Simulation summary

Calculations on Co2Ru4Ni6Cu3 in C2/m (-1.5% uniaxial strain along [010]) with PET-OMat-S (machine-learned potential) yield an energy relative to the unstrained cell of 2.265 meV/atom and a uniaxial stress, positive in tension of -4.181 GPa. With SCAN, we obtain for La2FeCoO6 in R-3 (-0.75% uniaxial strain along [0001]) a magnetic moment of 0.50 μB per atom. With AM05, we obtain for ordered Sc0.25Al0.75N in Amm2, #38 (C2 order) a theoretical band gap of 2.74 eV. Experimentally, unstrained SiO2 (quartz, P3121) has a band gap of 9.0 eV (approximate). With hybrid DFT (HSE06), we obtain for coesite (SiO2) in C2/c (-2.4% uniaxial strain along [001]) (remark: doubtful: a label or description may not fit the structure that was computed) a theoretical band gap of 7.74 eV. Calculations on InCuTiCl6 in P312, #149 (+1.5% biaxial strain in the (0001) plane) with DFT-PBEsol yield a volume of 25.2 Å³ per atom. Calculations on ordered MgS0.5Se0.5 in I4_1/amd, #141 with DFT (LDA) (remark: doubtful: it includes the strain energy of another functional's geometry) yield a formation energy of -1.43 eV per atom. With DFT-PBEsol, we obtain for BaF2 in P63/mmc (at 8 GPa) a hole mass (harmonic mean over directions) of 1.966 m_e and a median energy of the optical transitions of 12.85 eV. With rVV10, we obtain for Hf5PbSe8 in C2/m, #12 a formation energy of -0.94 eV per atom. With SevenNet-l3i5 (machine-learned potential), we obtain for Fe3Ni in P2/m (+2% uniaxial strain along [100], other dimensions held) an energy relative to the unstrained cell of 4.354 meV/atom and a uniaxial stress, positive in tension of 5.853 GPa. Calculations on CsCl-type PdIn (+3.6% biaxial strain in the (110) plane) with SCAN (remark: doubtful) yield a mean Fermi velocity of 10.71 10⁵ m/s. With hybrid DFT (HSE06), we obtain for SrCu2GeS4 in P3_221, #154 a theoretical smallest direct gap of 2.497 eV and a median energy of the optical transitions of 6.606 eV. With DFT-PBEsol, we obtain for Sr2ZrSnO6 in P21/c a formation energy of -2.88 eV per atom. With HSE12, we obtain for ScSb2O4Cl in P4/mmm, #123 (on the lattice of LuSb2O4Cl) a theoretical smallest direct gap of 2.724 eV. Calculations on XeBr2 in I4/mmm with SG4 (remark: doubtful: it includes the strain energy of another functional's geometry) yield a formation energy of 0.00 eV per atom. With hybrid DFT (HSE06), we obtain for SrCdCr2O8 in I-4m2 a theoretical smallest direct gap of 3.853 eV. With DFT (r2SCAN), we obtain for AlBiSe in Pnma, #62 a hole mass (harmonic mean over directions) of 0.276 m_e and a median energy of the optical transitions of 3.931 eV.